DFT results

- post-reaction complex of the ligand exchange RhF6 + AlCl3 → RhClF5 + AlCl2F in the gas phase, S = 3/2: ωB97M-V//ωB97X-D3(BJ) (remark: not checked against measurements) enthalpy at 298 K relative to the separated reactants -288.8 kJ/mol
- product complex of the gas-phase silylation Mo((CH3)3CN)2(N(CH3)2)2 + Si2H6 → Mo((CH3)3CN)2(N(CH3)2)(SiH3) + SiH3N(CH3)2, singlet: r2SCAN-D4//ωB97X-D3(BJ) (remark: not checked against measurements) enthalpy at 298 K relative to the separated reactants -29.3 kJ/mol
- intermediate in the gas-phase ligand metathesis IrF$_6$ + Al(C$_2$H$_5$)$_3$ → Ir(C$_2$H$_5$)F$_5$ + Al(C$_2$H$_5$)$_2$F, quartet, whose only reacting bonds are the old Ir-F and the new Al-F: PBE0-D3(BJ)//ωB97X-D3(BJ) (remark: not checked against measurements; strong spin-orbit coupling is left out) enthalpy at 298 K relative to the separated reactants -299.2 kJ/mol
- intermediate of the gas-phase ligand exchange Mo(N(CH3)2)4 + Al(CH3)2Cl → Mo(N(CH3)2)3Cl + Al(N(CH3)2)(CH3)2, singlet, with both the old and the new bonds: PBE0-D3(BJ)//ωB97X-D3(BJ) (remark: not checked against measurements) enthalpy at 298 K relative to the separated reactants -121.5 kJ/mol
- intermediate of the gas-phase oxygen transfer CoCp(CO) + N2O → CoOCp(CO) + N2, triplet, with both the old and the new bonds: r2SCAN-D4//ωB97X-D3(BJ) (remark: not checked against measurements) enthalpy at 298 K relative to the separated reactants 17.5 kJ/mol
- complex formed between TiBr$_4$ and SiCl$_3$ prior to the gas-phase abstraction yielding TiBr$_3$ and SiBrCl$_3$, doublet: PW6B95-D3(BJ)//ωB97X-D3(BJ) (remark: not checked against measurements) enthalpy at 298 K relative to the separated reactants -34.1 kJ/mol
- reactant complex of the gas-phase reaction Mo(CO)5 + cyclo[NHSiH2NHSiH2] → MoH(cyclo[NSiH2NHSiH2])(CO)5, singlet; second reactant: a molecular model of a silazane ring of two Si; surface modeled: silicon nitride: r2SCAN-D4//ωB97X-D3(BJ) (remark: not checked against measurements; a structure keeps a stray imaginary mode) enthalpy at 298 K relative to the separated reactants -105.5 kJ/mol
- reaction intermediate of Ni(PF$_3$)$_3$ + H$_2$ → NiH$_2$(PF$_3$)$_3$ (oxidative addition, gas phase), singlet, with both the old and the new bonds: ωB97M-V//ωB97X-D3(BJ) (remark: not checked against measurements) enthalpy at 298 K relative to the separated reactants -50.6 kJ/mol
- the product complex of the gas-phase ligand exchange TaF5 + SiH2I2 → TaF4I + SiH2FI, singlet: PBE0-D3(BJ)//ωB97X-D3(BJ) (remark: not checked against measurements) enthalpy at 298 K relative to the separated reactants -27.5 kJ/mol
- reactant complex for MoOF$_4$ + cyclo[NHSiH$_2$NHSiH$_2$] → MoO(NHSiH$_2$NHSiH$_2$F)F$_3$ in the gas phase, singlet; second reactant: a molecular model of a silazane ring of two Si; surface modeled: silicon nitride: ωB97M-V//ωB97X-D3(BJ) (remark: not checked against measurements; a structure keeps a stray imaginary mode) enthalpy at 298 K relative to the separated reactants -79.4 kJ/mol
- precursor complex in the gas-phase ligand metathesis of MoO$_2$F$_2$ with BH$_3$ giving MoH(O)$_2$F and BH$_2$F, singlet: ωB97M-V//ωB97X-D3(BJ) (remark: not checked against measurements) enthalpy at 298 K relative to the separated reactants -78.4 kJ/mol
- precursor complex in the gas-phase ligand metathesis of Ni(CH$_2$CHCH$_2$)$_2$ with Zn(C$_2$H$_5$)$_2$ giving Ni(CH$_2$CHCH$_2$)(C$_2$H$_5$) and Zn(CH$_2$CHCH$_2$)(C$_2$H$_5$), singlet: PBE0-D3(BJ)//ωB97X-D3(BJ) (remark: not checked against measurements) enthalpy at 298 K relative to the separated reactants -14.3 kJ/mol
- the product complex of the gas-phase ligand exchange Ti(N(CH3)2)4 + Si2H6 → TiH(N(CH3)2)3 + CH3N(CH3)SiH2SiH3, singlet: r2SCAN-D4//ωB97X-D3(BJ) (remark: not checked against measurements) enthalpy at 298 K relative to the separated reactants 28.1 kJ/mol
- precursor complex in the gas-phase ligand metathesis of MoO$_2$I$_2$ with AlH$_3$ giving MoH(O)$_2$I and AlH$_2$I, singlet: r2SCAN-D4//ωB97X-D3(BJ) (remark: not checked against measurements) enthalpy at 298 K relative to the separated reactants -90.9 kJ/mol
- the reactant complex of the gas-phase abstraction Rh(acac)(cod) + H → Rh(CH3C(O)CHC(CH2)O)(cod) + H2, doublet; acac: acetylacetonate, cod: 1,5-cyclooctadiene: PBE0-D3(BJ)//ωB97X-D3(BJ) (remark: not checked against measurements) enthalpy at 298 K relative to the separated reactants -89.7 kJ/mol
- reactant complex (RC) for the ligand-exchange reaction RuF5 + SiH2Cl2 → RuHF4 + SiHCl2F in the gas phase, S = 3/2: PW6B95-D3(BJ)//ωB97X-D3(BJ) (remark: not checked against measurements) enthalpy at 298 K relative to the separated reactants -83.8 kJ/mol